DFT-PBE gives F$_{7}$RhZn in Imma, orthorhombic a magnetic moment of 0.00 μB per atom.
DFT-r2SCAN predicts that Cs$_{2}$O$_{12}$W$_{3}$Zn$_{2}$ in R3, rhombohedral has a formation energy of -2.18 eV per atom.
DFT-HSE06 gives H$_{4}$O$_{11}$U$_{3}$ in P1, triclinic a calculated least direct gap of 4.19 eV.
r2SCAN+rVV10 predicts that Cu$_{2}$MgO$_{4}$ in Fd$\bar{3}$m, cubic has a density of 5.05 g/cm³, an energy above competing phases of 25 meV/atom and a cohesive energy of 4.39 eV/atom.
r2SCAN+U predicts that F$_{2}$LiO$_{2}$V in P2$_{1}$/m, monoclinic has a magnetic moment of 0.00 μB per atom.
r2SCAN+U predicts that CoCuF$_{7}$K in Pc, monoclinic has a calculated band gap of 1.04 eV.
r2SCAN with spin-orbit coupling gives PRe$_{3}$S$_{3}$ in P$\bar{1}$, triclinic a spin splitting at the valence edge in r2SCAN of 0.000 meV, a Rashba coefficient of the valence edge in r2SCAN of 0.00 eV Å, a spin splitting at the conduction edge in r2SCAN of 0.000 meV, a Rashba coefficient of the conduction edge in r2SCAN of 0.00 eV Å and a valley splitting of the valence edge in r2SCAN of 0.000 meV.
DFT-PBE gives BrFYb in P4/nmm, tetragonal a formation energy of -2.80 eV per atom.